First-principles data

| formula | symmetry | system | theory | remark | result | experiment |
|---|---|---|---|---|---|---|
| TiRuSi | Pnma | - | r2SCAN+D3(BJ)+SOC | doubtful: it includes the strain energy of another functional's geometry | formation energy -0.90 eV/atom | - |
| Sc4Pt2AuAg | R-3m | (11-20) surface, 9.3 Å film | PBEsol | - | density of states within about 0.2 eV of the Fermi level 0.864 states/eV per atom | - |
| Hf₂Cr₃Mn | R3̄m | - | HSE06 | - | density of states within about 0.4 eV of the Fermi level 0.430 states/eV per atom | - |
| CoPt | P4/nmm | (001) surface plane, film 14.4 angstroms in thickness | MS1 | - | calculated band gap 0.00 eV | bulk CoPt (P4/mmm): band gap = 0 eV (metallic, no gap) |
| Zr₂AlN MAX phase | - | - | PBEsol | - | volume 16.1 Å³/atom | - |
| CoCu4NiAl6 | P2/m | - | MACE-MPA-0 (machine-learned potential) | - | transverse speed of sound in a polycrystal 2.591 km/s; elastic Debye temperature 374.1 K | - |
| delta-platinum dibismuthide | - | (100) surface plane, film 11.2 angstroms in thickness | PBEsol | - | work function 4.38 eV | - |
| Ca₂Y₄Au₄ZnAgIn₆ | Imm2 | - | r2SCAN | - | volume 22.9 Å³/atom | - |
| NbW₃Mo₂C₃ | P3m1 | neutral Mo vacancy (site 1 of 2), periodic cell with 36 atoms | HSE06 | - | density of states within about 0.4 eV of the Fermi level 0.363 states/eV per atom | - |
| In3Al2P5 | C2/m | - | r2SCAN | - | bulk modulus 92 GPa | - |
| WPd₅Cu₄ | P4/mmm | - | BEEF-vdW | - | density of states within about 0.4 eV of the Fermi level 0.702 states/eV per atom | - |
| Ba₂CuGa₇ | P4mm | neutral Ba vacancy (next to 4 Cu and 12 Ga), periodic cell with 30 atoms | r2SCAN+SOC | - | density of states within about 0.4 eV of the Fermi level 0.372 states/eV per atom | - |
| Hf₁₀Pd₅Pt | Cmmm | small pair separation | r2SCAN | - | shortest distance between the two Pt atoms 3.273 Å | - |
| CdZn₅SSe₅ | P3m1 | - | HSE06 | - | calculated widest gap near the Fermi level 2.336 eV; calculated gap between filled and empty levels 2.336 eV | - |
| HfZr₂Ta₃N₆ | P3m1 | Ru-for-Ta substitution (site 1 of 3), 1 of 12 replaced | r2SCAN+SOC | - | density of states within about 0.4 eV of the Fermi level 0.289 states/eV per atom | - |
| MoIr₃ | P6₃/mmc | Zn-for-Ir substitution, 1 of 18 replaced | PBEsol | - | substitution energy 0.81 eV | - |
| antiperovskite Sc3InN | Pm-3m | W substituting for In, 1 in 8 | revTPSS | - | density of states within about 0.4 eV of the Fermi level 0.513 states/eV per atom | - |
| Y₂Sc₃In₃N₈ | C2/m | Pb-for-Y substitution, 1 of 4 replaced | r2SCAN | - | substitution energy 6.78 eV | - |
| SrYAuSe₂S | Pm | - | r2SCAN | doubtful: the cell and its end members may not have kept one structure | energy of mixing from SrYAuSe3 and SrYAuS3 in the P21/m structure 18.13 meV/atom | - |
| InGa₃Al₄As₈ | Pm | neutral As vacancy (site 7 of 8), periodic cell with 64 atoms | r2SCAN | - | mean outward shift of the defect site's first shell of neighbours -0.232 Å; largest shift of a host atom 0.972 Å | - |
| Sc2SbTe | P4/mmm | (110) surface, 5.8 Å film | HSE06 | doubtful | work function 3.66 eV | - |
| TaNbPd | P4/nmm | (100) surface plane, film 8.2 angstroms in thickness | HSE06 | - | density of states within about 0.2 eV of the Fermi level 0.593 states/eV per atom | - |
| Y₄N₂STe₂ | C2/m | (110) surface plane, film 11.1 angstroms in thickness | PBEsol | - | electron affinity 3.36 eV | - |
| La₅As₄Sb | C2/m | - | PBEsol | - | volume 29.5 Å³/atom | - |
| L12 Cu₃Zn | - | - | r2SCAN | - | lattice constant a 3.631 Å; density 8.878 g/cm³; mean distance to the nearest neighbour 2.568 Å; shortest distance between two atoms 2.568 Å | - |
| BeCdSe₂ | Pmn2₁ | B-for-Be substitution, 1 of 8 replaced | r2SCAN+D3(BJ)-ATM | - | substitution energy 3.96 eV | - |
| TiPd6Bi | P4/mmm | neutral Pd vacancy (next to 2 Bi, 8 Pd and 2 Ti), 32-atom cell | PBEsol | - | density of states within about 0.4 eV of the Fermi level 0.538 states/eV per atom | - |
| CuSe2Cl | P21/c | - | r2SCAN+D3(BJ) | - | volume 23.3 Å³/atom | - |
| La438 (La₄Ni₃O₈) | I4/mmm | - | HSE03 | - | density of states within about 0.4 eV of the Fermi level 0.224 states/eV per atom | - |
| PbMn₂Cl₆ | P3̄1m | (101̄1) surface plane, film 12.4 angstroms in thickness | HSE12s | - | ionization potential 7.71 eV | - |
| CrIrAl2 | Fm-3m | (110) surface, 6.4 Å film | LDA | - | density of states within about 0.2 eV of the Fermi level 0.509 states/eV per atom; largest spin moment on one atom 3.161 μB | - |
| CoNi2Cu3Al6 | Cmmm | neutral Ni-on-Cu antisite (next to 8 Al, 3 Cu and 3 Ni), 24-atom cell, from the pure elements | PET-OMat-S (machine-learned potential) | - | formation energy -0.86 eV | - |